{"compound": "Na4Y3VO8", "space_group": "C2/m", "method": "r2SCAN+U", "electron effective mass [m0]": 5.40}